## L21 TaNi$_{2}$Ga, (110) surface plane, 8.4 Å thick layer
DFT-HSE06 results
workfunction: 4.55 eV

## Co$_{2}$Pt$_{2}$Cu$_{5}$ (space group Imm2, #44)
MACE-MPA-0 (machine-learned potential) results
shear modulus (VRH average): 59.74 GPa
Young's modulus E in the Hill approximation: 159.5 GPa
Γ-point frequency of the computational cell's topmost phonon branch: 222.3 cm-1
E$_{mix}$ (ref. Co$_{4}$Cu$_{5}$ and Pt$_{4}$Cu$_{5}$, both I4/mmm): -24.92 meV per atom
Poisson's ratio from the Hill-averaged bulk and shear moduli: 0.335
longitudinal wave velocity of the polycrystalline aggregate: 4.481 km/s

## WCrCo$_{2}$ (space group P4/mmm, #123), Hf substituting for W, substituted fraction x = 1/8
DFT-HSE06 results
substitutional energy: -0.20 eV

## Sc$_{4}$IrCu$_{2}$Al (space group R$\bar{3}$m, #166), Ta substituting for Sc (next to 3 Al, 4 Cu, 1 Ir and 6 Sc), substituted fraction x = 1/16
GAM results
density of electronic states g(E) within roughly 0.4 eV on either side of the Fermi level: 0.681 states/eV per atom

## monoclinic V$_{6}$C$_{5}$ (space group C2/m, #12), neutral C monovacancy (site 2 of 3), 33-atom simulation cell
DFT-r2SCAN results
density of electronic states g(E) within roughly 0.4 eV on either side of the Fermi level: 0.527 states/eV per atom

## Fe$_{3}$Co$_{2}$Pd (space group P4/mmm, #123), (110) surface plane, 3.8 Å thick layer
DFT-PBEsol results
net magnetization: 2.13 μB per atom

## ordered Ta$_{0.5}$Nb$_{0.5}$Co$_{2}$ (space group P$\bar{6}$m2, #187), neutral Co on the Nb site, 36-atom simulation cell
DFT-r2SCAN results
density of electronic states g(E) within roughly 0.4 eV on either side of the Fermi level: 1.131 states/eV per atom
spin polarization P close to the Fermi level: -22.99 %
M$_{tot}$ per cell: 43.3 Bohr magnetons
highest spin moment of any atom: 1.779 Bohr magnetons

## YbNi$_{2}$Si$_{2}$ (space group I4/mmm, #139), (100) surface plane, 5.8 Å thick layer
r2SCAN+SOC results
density of electronic states g(E) within roughly 0.2 eV on either side of the Fermi level: 2.554 states/eV per atom

## TaCrMo$_{4}$C$_{4}$ (space group P2/m, #10)
DFT-r2SCAN results
density of electronic states g(E) within roughly 0.4 eV on either side of the Fermi level: 0.556 states/eV per atom
spin polarization P close to the Fermi level: 11.89 %
shear modulus (VRH average): 74.45 GPa
Young's modulus E in the Hill approximation: 205.0 GPa
highest spin moment of any atom: 2.133 Bohr magnetons
E$_{mix}$ (ref. TaMo$_{2}$C$_{2}$ and CrMo$_{2}$C$_{2}$, both R$\bar{3}$m): 15.89 meV per atom

## Ta$_{4}$Pd (space group Fmmm, #69), (010) surface plane, 9.0 Å thick layer
r2SCAN+SOC results
workfunction: 4.68 eV

## AsSb$_{5}$ (space group Cm, #8)
r2SCAN+D3(BJ) results
density of electronic states g(E) within roughly 0.4 eV on either side of the Fermi level: 0.127 states/eV per atom

## Ca2NiAgC (space group P4/mmm), neutral C-on-Ni antisite, 30-atom cell
DFT-r2SCAN results
mean outward relaxation of the nearest neighbours around the defect: -0.436 Å
largest displacement of a host atom: 0.436 Å

## monoclinic Lu$_{2}$O$_{3}$, P substituting for O (site 2 of 5), substituted fraction x = 1/18
r2SCAN+D3(BJ) results
remark: doubtful: it includes the strain energy of another functional's geometry
substitutional energy: 7.86 eV

## Mn$_{4}$ZnGaC$_{2}$ (space group P$\bar{6}$m2, #187)
PET-OMat-S (machine-learned potential) results
stiffness matrix element C44: 92.19 GPa
Poisson's ratio from the Hill-averaged bulk and shear moduli: 0.265
longitudinal wave velocity of the polycrystalline aggregate: 6.171 km/s
isotropic aggregate V$_{S}$: 3.492 km/s
θ$_{D}$^el: 517.4 K

## ordered Pt$_{2}$Ge$_{0.5}$Si$_{0.5}$ (space group P4/mmm, #123), neutral Pt on the Ge site, 24-atom simulation cell
DFT-r2SCAN results
density of electronic states g(E) within roughly 0.4 eV on either side of the Fermi level: 0.369 states/eV per atom

## SnGe3 (space group R3m), neutral Sn interstitial, 32-atom cell, Ge-rich
DFT-r2SCAN results
ΔE$_{f}$: 2.96 eV

## MnGaAl (space group Amm2, #38)
MACE-MPA-0 (machine-learned potential) results
shear modulus (VRH average): 54.41 GPa
Young's modulus E in the Hill approximation: 134.7 GPa
Poisson's ratio from the Hill-averaged bulk and shear moduli: 0.238
longitudinal wave velocity of the polycrystalline aggregate: 5.564 km/s
isotropic aggregate V$_{S}$: 3.263 km/s
θ$_{D}$^el: 423.7 K

## ZrPd$_{2}$Zn$_{2}$ (space group P4/mbm, #127), (101) surface plane, 10.6 Å thick layer
BEEF-vdW results
workfunction: 4.18 eV

## La3Sc2Ge3 (space group P63/mcm), Hf substituting for Sc, 1 in 8
DFT-HSE06 results
remark: doubtful: it includes the strain energy of another functional's geometry
substitutional energy: 0.80 eV

## TaNbMo2P4 (space group P3m1), Cl substituting for P (site 3 of 8), 12.5% Cl
BEEF-vdW results
density of electronic states g(E) within roughly 0.4 eV on either side of the Fermi level: 0.483 states/eV per atom

## Ba$_{4}$SbI$_{5}$ (space group C2/m, #12), (100) surface plane, 10.1 Å thick layer
DFT-HSE06 results
computed band gap E$_{g}$: 2.16 eV

## Na$_{3}$PuO$_{4}$ (space group Fmmm, #69), neutral Na self-interstitial, 32-atom simulation cell
LDA+U results
M$_{tot}$ per cell: 13 Bohr magnetons
highest spin moment of any atom: 3.157 Bohr magnetons

## K$_{3}$H$_{2}$F (space group Immm, #71)
PBEsol+D3(BJ) results
remark: doubtful: it includes the strain energy of another functional's geometry
E$_{form}$: -1.12 eV/atom

## Rb$_{2}$SiH$_{5}$F (space group I4mm, #107)
DFT-HSE06 results
E$_{form}$: -0.73 eV/atom

## MgZn$_{5}$S$_{2}$Se$_{4}$ (space group Cm, #8)
PBE0 results
computed band gap E$_{g}$: 3.28 eV

## In2BiSb (space group P4mm)
MACE-MPA-0 (machine-learned potential) results
E$_{mix}$ (ref. InBi and InSb, both P4/nmm): -0.351 meV per atom

## Sr$_{2}$AgAl (space group P2$_{1}$/m, #11)
r2SCAN+SOC results
E$_{form}$: -0.23 eV/atom

## Fe3Al (space group Fm-3m), Pb substituting for Al, 25% Pb
TM results
density of electronic states g(E) within roughly 0.4 eV on either side of the Fermi level: 0.892 states/eV per atom
spin polarization P close to the Fermi level: -40.14 %
M$_{tot}$ per cell: 25.19 Bohr magnetons
highest spin moment of any atom: 2.487 Bohr magnetons

## YAlO$_{3}$ (space group Pnma, #62), Ga substituting for Al, substituted fraction x = 1/8
DFT-r2SCAN results
lattice parameter along the a axis: 5.355 Å
length of lattice vector b: 7.399 Å
length of lattice vector c: 5.190 Å
average of the 6 shortest interatomic distances from the doping site: 1.966 Å
ΔV/V (per-atom volumes): 1.047 %

## TiRh$_{2}$ (space group Pnma, #62), (100) surface plane, 10.5 Å thick layer
r2SCAN+SOC results
workfunction: 4.17 eV

## CaMg$_{2}$Rh (space group Pnma, #62)
DFT-PBEsol results
θ$_{D}$^el: 310.7 K

## Sr2TaNO3 (space group Cmcm), P substituting for N, 16.7% P
DFT-HSE06 results
computed largest gap near E$_{F}$: 1.525 eV
computed occupied-unoccupied gap: 1.525 eV